Calculated properties

Q: What does GGA-PBEsol give for the band of the bend of OH bonded to Si (mixed with the Si-O stretch of OH bonded to Si; the 2nd highest in wavenumber of 3 such; one mode per cell) at the reacting site before the step Sn-O-H* + HfCl4 → Sn-O-HfCl3* + HCl (earlier: SnCl4 binds at O-H and loses Cl as HCl, then H2O replaces the grafted group's Cl with OH, releasing HCl (three times)) on α-cristobalite SiO2(101) with 4.9 single silanols per nm² (1.6 nm² cell) (remark: such values missed their lab check in r2SCAN+rVV10)?
A: The harmonic wavenumber is 994 cm-1.